Calculated properties

crystal	symmetry	system	theory	remark	result
α-quartz SiO2	P3221	B on Si's site next to S on O's site, charge 0, C1 symmetry, atom: the defect's B, with 3 O as neighbours	DFT-r2SCAN	-	largest eigenvalue of the on-site force-constant matrix (all other atoms held fixed) 47.2 eV/Å²; self-force constant along the middle principal axis with the rest of the lattice frozen 46.1 eV/Å²; minimum principal value of the onsite force-constant tensor Φ$_{ii}$ (all other atoms clamped) 8.46 eV/Å²
H-terminated Si$_{0.5}$Ge$_{0.5}$(100)-(2×1) (one H per dimer atom)	-	C atom (in C5H3F6O2; bonded to H, O and 2 C) of reacted hexafluoroacetylacetone (enol) (turned into C5H3F6O2 (with H from the slab, on Si)), at a coverage of 0.82/nm²	r2SCAN ΔSCF on r2SCAN+rVV10 geometries	its lab check passed, but had no case like this; one random arrangement of the alloy; other products may be lower	C 1s binding energy (referenced to the vacuum level of the adsorbate-free surface, calibrated to one measured line) 291.97 eV
gaseous TaCl3(OH)⁻	-	singlet, anion of: trichloro(hydroxo)tantalum	ωB97X-D3(BJ)	-	Hirshfeld charge of the tantalum atom 0.18 e; minimum Hirshfeld charge on a single Cl atom -0.34 e; most positive stockholder (Hirshfeld) charge of any Cl atom -0.29 e; charge on the hydroxy group from Hirshfeld population analysis -0.23 e
IrCl* → Ir* + Cl* on the Al,Ir-terminated (110) face of IrAl	-	-	harmonic transition-state theory on RPBE//rev-vdW-DF2	-	log10 k$_{fwd}$ (s⁻¹) at 200 °C 3.7; log10 k$_{fwd}$ (s⁻¹) at 300 °C 5.2; log10 k$_{fwd}$ (s⁻¹) at 400 °C 6.3; lg(k$_{rev}$/s⁻¹) at 300 °C, site-normalised, unit coverages 11.7
amorphous In-Zn-O with In:Zn = 1:5	-	Zn atom (bonded to 4 O; 2.98 Å from the defect) at interstitial H (charge +1; as a hydroxyl; nearest metals Zn at 2.5 Å, Zn at 2.5 Å, Zn at 2.6 Å, Zn at 2.7 Å and Zn at 2.8 Å)	HSE06 on r2SCAN geometries	such values missed their lab check; a learned potential made the glass; includes a lasting rearrangement of the glass	⁶⁷Zn NMR quadrupolar coupling parameter C_Q 14.0 MHz
the reaction AlH2(N(CH3)3)* → AlH(N(CH3)3)* + H* on Al/Rh-terminated RhAl(110)	-	-	harmonic transition-state theory on RPBE//rev-vdW-DF2	-	log10 k$_{fwd}$ (s⁻¹) at 200 °C 12.7; log10 k$_{fwd}$ (s⁻¹) at 300 °C 12.8; log10 k$_{fwd}$ (s⁻¹) at 400 °C 12.9; lg(k$_{rev}$/s⁻¹) at 300 °C, site-normalised, unit coverages 11.7
the gas-phase dissociation Hf(NHMe)(OMe)3 → Hf(NHMe)(OMe)2 + OCH3	-	-	ωB97M-V//ωB97X-D3(BJ)	not checked against measurements	bond dissociation energy D_0 5.10 eV
OH- and NH-terminated β-Si$_{3}$N$_{4}$(0001) (6.0 OH/nm², 6.0 NH/nm²)	-	(1-ethyl-1,4-cyclohexadiene)(ethylbenzene)ruthenium adsorbed, 1.50 nm² supercell, gas pressure 10 Pa	transition-state theory on r2SCAN+rVV10	not checked against measurements; the slab has a lower form	log₁₀ of the equilibrium fractional surface coverage of the undissociated molecule at 250 °C, reactions excluded -6.7